First-principles data

IrSbZn2 (space group P2_1, monoclinic) by r2SCAN+rVV10 → theoretical energy gap 0.00 eV
Bi2Co2O5 (space group I-4, tetragonal) by r2SCAN+U+rVV10 → theoretical density 7.47 g/cm3, ΔE vs. competing phases 132 meV atom⁻¹
TaNiSn (space group F-43m) by r2SCAN → V/N 17.6 Å³/atom
Mg2ZnTe3 (space group Cmc21) by r2SCAN → elastic shear modulus 16 GPa, Young's modulus E 42 GPa
FeNb2O7 (space group P-1, triclinic) by r2SCAN+U+rVV10 → theoretical density 4.79 g/cm3, ΔE vs. competing phases 37 meV atom⁻¹
PbBi2MgO8 (space group P2) by AFQMC on the volume (with the RPA's size correction) → bulk modulus from auxiliary-field quantum Monte Carlo 149 GPa, equilibrium volume V0 from auxiliary-field QMC 12.54 Å³/atom, relative AFQMC correction to the equilibrium volume -2.5 %
CuScGaPN4 (space group I-4) by r2SCAN → elastic shear modulus 68 GPa, Young's modulus E 181 GPa
Fe3I5S2 (space group I-4, tetragonal) by r2SCAN+U+rVV10 → net magnetic moment μ 0.00 μB/atom